Simulation summary

[DFT-LDA] SiTe2 [Ibam], at 6 GPa: average DOS within approximately ±0.2 eV of the Fermi level = 0.224 states/eV per atom
[r2SCAN meta-GGA] CuIrNb2 [P4/mmm], using the Nb2IrPd cell parameters: average DOS within approximately ±0.2 eV of the Fermi level = 0.879 states/eV per atom, average electron speed at the Fermi level = 4.504 10⁵ m/s, polarization-averaged intraband plasma energy = 6.210 eV, Drude ħω_p (ab-plane component) = 6.741 eV, c-axis Drude plasma frequency = 4.983 eV, product of resistivity and electron mean free path, averaged over directions = 7.033 10⁻¹⁶ Ω m²
[DFT-LDA] Co2F2OSe2Sr2 [I4/mmm], at 12 GPa (remark: doubtful): average DOS within approximately ±0.2 eV of the Fermi level = 0.667 states/eV per atom
[GGA-PBEsol] Au5In [P-62m]: average DOS within approximately ±0.2 eV of the Fermi level = 0.294 states/eV per atom, G_VRH = 22.09 GPa, Hill-averaged Young's modulus = 63.24 GPa, elastic constant C11 = 181.9 GPa, elastic constant C12 = 148.6 GPa, elastic constant C13 = 131.1 GPa
[GGA-PBEsol] CuMoTi2 [Fm-3m]: average DOS within approximately ±0.2 eV of the Fermi level = 0.787 states/eV per atom, average electron speed at the Fermi level = 3.672 10⁵ m/s, G_VRH = 66.93 GPa, Hill-averaged Young's modulus = 177.5 GPa, elastic constant C11 = 240.4 GPa, elastic constant C12 = 134.9 GPa
[GGA-PBEsol] In8PbSn [C2/m]: average DOS within approximately ±0.2 eV of the Fermi level = 0.442 states/eV per atom
[SCAN] Al3MoRh2 [P4/mmm]: average DOS within approximately ±0.2 eV of the Fermi level = 0.639 states/eV per atom
[OFR2] NbPd2 [Immm], (100)-plane biaxial strain: -2%: average DOS within approximately ±0.2 eV of the Fermi level = 0.605 states/eV per atom, average electron speed at the Fermi level = 5.180 10⁵ m/s, strain energy Es = 14.06 meV/atom, mean biaxial stress (tension positive) = -6.951 GPa